First-principles data

ordered NaGaTe0.5Se1.5 (space group C2) by r2SCAN+rVV10 -> Ga 4s electron count per atom (filled states) 1.0, band center ε_4s − E_VBM of occupied Ga states -6.91 eV, Ga 4p electron count per atom (filled states) 1.8, Te 5s electron count per atom (filled states) 1.7, band center ε_5s − E_VBM of occupied Te states -10.29 eV, Te 5p electron count per atom (filled states) 4.6
La4Pt3Ag (space group Pmm2) by r2SCAN meta-GGA -> ħω_p (intraband, unscreened) 4.56 eV, unscreened plasma energy (minimum over polarisation directions) 3.71 eV, lowest bulk plasmon energy 11.55 eV, solar-weighted absorptance of an optically thick sample 45 %, visible transmittance T_vis at a film thickness of 10 nm 38 %, width of the hyperbolic frequency range 0.00 eV